Simulation summary

When Co₃V₂Si₄ in P-3m1 is calculated with PBE, the near-Fermi-level density of states (DOS, window half-width ≈ 0.4 eV) is 0.485 states/eV per atom.
We ran LAK on Bi substituting for Sr in Sr2CoH6 in Fm-3m (1 in 8) and found that its near-Fermi-level density of states (DOS, window half-width ≈ 0.4 eV) is 0.210 states/eV per atom.